Simulation summary

HSE06 gives argon in an interstitial position in monoclinic ordered Sc0.125Al0.875N (space group Cm) (an ordered alloy, with the pure elements as reservoirs) (remark: a lower state may be missing; the guest may have taken a host atom's site; not checked against measurements) a defect formation energy at the valence band maximum (q = +3) of 4.09 eV and a defect formation energy at the valence band maximum (q = +2) of 5.34 eV.
harmonic transition-state theory on rev-vdW-DF2 predicts that CCCHC(O)CO(ads) → CCCHC(C)O(ads) + O(ads) on the Rh(100) surface (remark: this method missed its lab check on barriers) has a log10 of the forward rate coefficient in s⁻¹ at 200 °C of 1.4, a log10 of the forward rate coefficient in s⁻¹ at 300 °C of 3.4, a log10 of the forward rate coefficient in s⁻¹ at 400 °C of 4.8 and a log10 of the reverse rate constant in s⁻¹ at 300 °C, per site at unit coverages of 3.4.
RPBE//rev-vdW-DF2 gives the reaction SiHCl3* → SiHCl2* + Cl* on Si-terminated tetragonal WSi2(112) precovered with 14.5 F per nm² (1.24 nm² cell) (remark: the layer has a lower arrangement that the search missed; the surface itself rearranges; counts from the reactant's rearranged layer; the top may be too high, as its layer is in a higher form than the reactant's; may include a further rebuilding of the surface; only an estimate, as no saddle converged) a TS energy vs. gas-phase reactant of 2.89 eV.
r2SCAN+rVV10 predicts that a shorted capacitor of polar (Pca21) Hf0.5Zr0.5O2 (001) between Ta-ended TaN(111) electrodes (8 cation planes thick, ordered alloy, rock-salt TaN strained to fit the film, abrupt single-domain model, polarization counted from cubic fluorite, with 1/2 O added and 1/2 H added for each outermost cation at its top interface, at the bottom electrode) (remark: this method missed its lab check; an electrode reconstructed; includes any change in the interface's bonding) has an electron barrier change ΔΦ_n upon polarization switching (away from the electrode minus toward it) of -0.79 eV and an effective electrode screening length (λ_eff) of -0.054 Å.
r²SCAN gives an O atom (bonded to 1 In and 2 Ga; 3.09 Å from the defect) at an O vacancy with one H 2.9 Å away (charge -1; as H on metal; the missing O was bonded to 4 Ga; the metals nearest to the vacant site are Ga at 1.4 Å, Ga at 1.5 Å, Ga at 2.4 Å, Ga at 3.5 Å and Ga at 3.8 Å) in amorphous ternary oxide containing indium and gallium in a mole ratio of 1 to 5 (remark: such values missed their lab check; a learned potential made the glass; metals trap two of the electrons, and in HSE06 such forms are almost never as stable as charge +1) a C_Q(¹⁷O) of 6.33 MHz and an electric field gradient asymmetry parameter of 0.26.
r²SCAN gives an O atom (bonded to 3 In; 3.39 Å from the defect) at an O vacancy (charge +2; the missing O was bonded to 4 In and 1 Zn; nearest metals In at 2.3 Å, In at 2.3 Å, Zn at 2.4 Å, In at 2.4 Å and In at 2.5 Å) in amorphous In-Zn oxide (In:Zn = 2:1) (remark: not checked against measurements; a learned potential made the glass; without the cell's charged background, about 0.2 eV higher per unit of positive charge; with the core hole its sign may differ) an O 1s XPS binding energy shift (initial-state approximation) referenced to the mean of all O sites in the defect-free film of -0.04 eV and an initial-state O 1s core-level binding energy shift relative to the same atom in the defect-free structure of 0.05 eV.
rev-vdW-DF2 gives an ordered monolayer of the alcohol C12H26O (R-OH → RO* + H*, R = dodecyl, H* on a surface anion) on adsorbate-free AlN(10-10) (2.59 molecules per nm², 2 per cell) (remark: not checked against measurements) a reaction energy per molecule relative to the uncoated surface and gas-phase molecules (negative = favorable) of -4.04 eV and a reaction energy per unit area relative to the uncoated surface and gas-phase molecules (negative = favorable) of -10.5 eV/nm².
PBE0-D3(BJ)//ωB97X-D3(BJ) predicts that gaseous Pt(CO)2(py) (name: dicarbonyl(pyridine)platinum) (remark: not checked against measurements) has a vertical ionization potential of 7.91 eV, an AIE of 7.01 eV, a vertical electron affinity (VEA) of 0.40 eV, an adiabatic electron affinity (anion is a weakly bound complex of fragments) of 0.81 eV and a vertical detachment energy of the anion (weakly bound fragments) of 1.52 eV.
r2SCAN+rVV10 + harmonic transition-state theory on rescaled rev-vdW-DF2 geometries and vibrations gives subsurface F migration toward the (111) surface of Mo (the most weakly bound atom of an adsorbed layer of 9.7 F atoms/nm² (5 per cell), with the others left on the surface, from its most stable site 2.15 to 4.3 Å deep to that up to 2.15 Å deep) (remark: not checked against measurements; metastable, as a structure with another adatom moved lies lower) a log₁₀[k(200 °C)/s⁻¹] of 10.8, a log₁₀[k(300 °C)/s⁻¹] of 11.2 and a log₁₀[k(400 °C)/s⁻¹] of 11.5.
rev-vdW-DF2 gives adsorbed layer of Ni atoms on Al-terminated Ni2Al3(10-11) (1.21 nm² cell) a work function Φ at 8.3 nm⁻² of 4.67 eV, an average Bader charge per adsorbate at a coverage of 8.3 nm⁻² of -1.24 e, a work function Φ at 10.8 nm⁻² of 4.78 eV, an average Bader charge per adsorbate at a coverage of 10.8 nm⁻² of -1.10 e, a work function Φ at 12.4 nm⁻² of 4.84 eV and an average Bader charge per adsorbate at a coverage of 12.4 nm⁻² of -1.05 e.
PBEsol on rescaled r2SCAN geometries gives a free-standing 1.48 nm thick (110) film of OsAl (space group Pm-3m) (7 atomic layers, 300 K, current along [001]) (remark: not checked against measurements) a width-normalized ballistic conductance of 22.6 G₀/nm, a ballistic conductance per unit area of 1.18 ×10¹⁵ S/m², a specific ballistic conductance (G/A) divided by its bulk value of 0.933 and a bulk-normalized conductivity (CRTA, same τ as bulk) of 0.702.
LAK on r2SCAN geometries predicts that the 108 O atoms in amorphous form of In2O3 (defect-free, quenched sample 5) (remark: such values missed their lab check; a learned potential made the glass) has an all-site mean magnitude of C_Q (e²qQ/h) for ¹⁷O of 2.71 MHz, a mean oxygen-17 quadrupolar coupling magnitude C_Q for the 30 atoms with 3 metal nearest neighbours of 4.17 MHz and a mean oxygen-17 quadrupolar coupling magnitude C_Q for the 76 atoms with 4 metal nearest neighbours of 2.15 MHz.
r2SCAN+rVV10//rev-vdW-DF2 predicts that the elementary step CH3CH2I* → C2H5* + I* on CO-covered Ir(111) with 7.8 preadsorbed CO per nm² (1.03 nm² cell) (remark: the same calculation in rev-vdW-DF2 missed its lab check on clean surfaces' barriers; the barrier may be too high, as the path starts above the reactants' lowest state; the layer rearranges into a higher form than its reference, and a lower one may exist; any barrier to entering the layer is left out; further bonds break past the saddle) has a TS energy vs. gas-phase reactant of -0.30 eV.
ωB97M-V//ωB97X-D3(BJ) gives the gas-phase abstraction Si(CH3)3(N(CH3)2) + CF3 → Si(CH3)3(N(CH2)(CH3)) + CHF3 a ΔH_rxn at 298 K of -68.0 kJ/mol, a ΔG_rxn (100 °C, 1 bar) of -70.0 kJ/mol, a ΔG_rxn (200 °C, 1 bar) of -70.7 kJ/mol, a ΔG_rxn (300 °C, 1 bar) of -71.5 kJ/mol and a ΔG_rxn (400 °C, 1 bar) of -72.3 kJ/mol.
PBEsol on r2SCAN+rVV10 geometries gives a short-circuited ZrB2(0001)/Al0.75Y0.25N(0001)/ZrB2(0001) capacitor with a wurtzite film and B-terminated electrodes (8 cation planes thick, ordered alloy with zigzag chains of the rarer cation, AlB2-type ZrB2 strained to fit the film, abrupt single-domain model) (remark: the same calculation in HSE06 missed its lab check; the electrode is strained by up to 5.6%) a conduction-band offset from the electrode Fermi level (P away from the interface) of 0.72 eV, an n-type SBH (polarization into the interface) of 1.68 eV, a hole Schottky barrier height with polarization pointing away from the interface of 2.00 eV and a Φ_p (P pointing toward the interface) of 1.04 eV.
r²SCAN gives the recoil ejection of O from the surface of pristine monoclinic ZrO2(-111) (kick 50° from the outward normal at a random open azimuth to the O atom, which has 2 O-Zr bonds to the surface and is outermost, 1.33 nm² cell at 0 K) (remark: not checked against measurements) an energy cost of removing a neutral oxygen atom with all atomic positions fixed of 9.42 eV.
optB86b-vdW gives a parallel bilayer of CdI2-type ZnBr2 on SnS2 midway between AbC AbC and AbC BcA stacking (sites lettered from the bottom, anions in capitals, strained to a common lattice) (remark: not checked against measurements) an electrostatic potential step Δφ across the slab (vacuum above minus below) of 99.2 mV.
ωB97X-D3(BJ) gives the transition state of the gas-phase protolysis SiF2(CH3)2 + HF → SiF3CH3 + CH4 (singlet path) an imaginary-mode wavenumber (magnitude) of 929 cm⁻¹, a Si–H distance for the extra bond between the two reactants of 1.80 Å, a bond order (Mayer) of the additional Si···H bonding interaction between the reactants of 0.15 and a sum of Hirshfeld charges on the atoms of the first reactant of 0.08 e.
PBE0-D3(BJ) on r2SCAN+rVV10 geometries predicts that one NH3 molecule in amorphous GeS2 network (at one cell's lowest site, centred 2.14 Å from the nearest atom of the undisturbed glass, closest contact N to Ge 1.99 Å) (remark: not checked against measurements; a learned potential made the glass; bonds of the glass change) has a solution energy E_sol (gas-phase reference, negative = bound) of -1.01 eV.
harmonic transition-state theory on optB88-vdW//rev-vdW-DF2 predicts that the fragmentation of surface-bound SiH3CH3 into CH3 and SiH3 adsorbates on Si-terminated TaSi2(10-12) after preadsorption of 6.5 × 10¹⁴ I atoms/cm² (1.53 nm² cell) (remark: the same calculation in rev-vdW-DF2 missed its lab check on clean surfaces' barriers; the barrier may be far too high, as the path may not begin at the reactant's lowest pose; the surface itself rearranges; the search may have missed a lower arrangement of the layer; only an estimate, as no saddle converged) has a log₁₀ of the reaction probability per gas-surface collision at 300 °C, without blocking by the layer of -21.5.
LDA predicts that antipolar orthorhombic (Pbca) HfO2 with Al on 12.5% of the cation sites and compensating vacancies on 3.12% of the O sites (clamped to the polar phase's (001) plane at -2% biaxial strain, in its own lowest orientation, one quasi-random Hf28Al4O62 cell) (remark: not checked against measurements; a more distorted form of the stress-free polar phase is lower) has a total energy difference with respect to the Pca2_1 ferroelectric film of -29.5 meV per formula unit.
r²SCAN gives (V_N + F) near the interface of polar-oriented GaN with overlying SiO2 (3.9 Å into the GaN from interface 1, the Ga face, (0001), of GaN against SiO2) (remark: one site in one model; not checked against measurements) an energy gain on capture of a free F atom (positive if bound) without change of the charge state +2 of 6.46 eV, an energy gain on capture of a free F atom (positive if bound) without change of the charge state +1 of 4.31 eV, an energy gain on capture of a free F atom (positive if bound) without change of the charge state 0 of 4.78 eV, an energy cost of removing the bound F as a free atom with the Fermi energy at the valence band edge E_v of GaN of 6.42 eV, an energy cost of removing the bound F as a free atom with E_F at mid-gap of GaN of 5.24 eV and an E_bind(F) (isolated-atom reference, exothermic positive, E_F = E_CBM of GaN) of 4.78 eV.
r2SCAN on r2SCAN+rVV10 geometries gives intact adsorbed SiMe3Cl on bare InP(110) (coverage 0.68 per nm²) a ΔE_vac relative to the adsorbate-free surface of -0.76 eV.
HSE06 predicts that B on Si's site next to Mg on Si's site in 4H-SiC (space group P63mc) (in its lowest form at each charge) (remark: the spin is unsure; not checked against measurements) has a (0/-) defect level above the top of the valence band of 0.67 eV, a pressure dependence of the (0/-1) level above E_V, d(E_T − E_V)/dP of 1 meV/GPa and a d(E_C − E_T)/dp, 0/-1 level of 1 meV/GPa.
HISS gives copper on the titanium site in rutile TiO2 (space group P42/mnm) (net spin 2 μB at charge -1 and 1 μB at charge -2) (remark: depends on the cell's size; such values missed their lab check) an E_em^vert (e⁻ capture, initial q = -1) of 2.09 eV and an E_opt (vertical), electron photoionization to the conduction band from charge -2 of 3.99 eV.
r²SCAN gives Bi substituting for W in amorphous Ta40W35Si25 (mean over sites) (remark: not checked against measurements; a learned potential made the glass; only 2 sites gave a value) a formation energy of the substitutional atom, bulk Bi and W references of 3.02 eV.
r2SCAN on HSE06 geometries gives aluminum on the silicon site paired with an oxygen-site vacancy in tetragonal ZrSiO4 (space group I41/amd) (charge +2, spin 1/2, about C1 symmetry, nucleus: O with 1 Si at 1.62 Å and 2 Zr at 2.18 to 2.28 Å, 2.45 Å from the atom with the most spin) (remark: the sign means little, as η is near 1) a ¹⁷O nuclear quadrupole coupling e²Qq/h of -2.52 MHz.
HSE06 gives N on O's site with added H near the interface of amorphous HfO2 on amorphous In3GaZn2O8 (6.4 Å into the amorphous In3GaZn2O8 from interface 1) (remark: one site in one model; the passivant doesn't stay bonded at the defect; its depth differs with its charge) a net spin magnetic moment in charge state +5 of 1 μ_B and a highest Hirshfeld atomic spin density, on N, q = +5 of 0.57 μ_B.
HISS predicts that an O vacancy with added F near the interface of SiO2 on the polar faces of 4H-SiC (5.0 Å into the amorphous SiO2 from interface 1, the Si face, (0001), of 4H-SiC against SiO2) (remark: one site in one model; not checked against measurements) has an energy gain on capture of a free F atom (positive if bound) without change of the charge state +1 of 7.75 eV, an energy gain on capture of a free F atom (positive if bound) without change of the charge state 0 of 4.81 eV, a fluorine binding energy referenced to the isolated atom (ε_F = E_VBM of 4H-SiC, positive if favorable) of 6.72 eV, an energy cost of removing the bound F as a free atom with E_F at mid-gap of 4H-SiC of 5.66 eV and a F removal energy referenced to the free atom at E_F = E_v + E_g of 4H-SiC (positive if bound) of 4.81 eV.
HSE06 gives lead on the gallium site in cubic ordered Ga0.25Al0.75P (space group P-43m) (an ordered alloy) (remark: this method missed its lab check on levels) an E_ZPL (hole capture, initial charge 0) of 1.76 eV, a Franck–Condon relaxation energy on hole trapping by the 0 charge state of 0.27 eV, a mean phonon energy E_ph for capture of a hole by the 0 charge state of 39 meV, a S (Huang–Rhys, lower bound) for h⁺ capture at q = 0 of 6.8, a classical barrier for nonradiative hole capture in charge state 0 of 2.09 eV and a PL peak position for radiative hole capture by the 0 charge state of 1.49 eV.
RPBE on rescaled r2SCAN geometries gives I trapped at a vacancy of Ni in Ni3Si (space group Pm-3m) (I next to 11 Ni and 1 Si, one Si atom moved from its own site to a site of Ni, including the vacancy's formation, I taken from I2 gas, removed Ni referred to the pure element) (remark: not checked against measurements) a solution energy without ZPE correction of 4.91 eV and a dissolution energy with r2SCAN zero-point correction of 4.93 eV.
TASK on r2SCAN+rVV10 geometries predicts that a short-circuited Ru(0001)/Hf0.5Zr0.5O2(111)/Ru(0001) capacitor with a polar Pca2_1 film (6 cation planes thick, ordered alloy, hcp Ru strained to fit the film, abrupt single-domain model, polarization counted from cubic fluorite, with Pt in place of the metal of the electrode's first plane at its top interface, polarized toward the top interface) (remark: not checked against measurements) has a shift in the top-interface electron SBH from the unmodified interface's of 0.09 eV.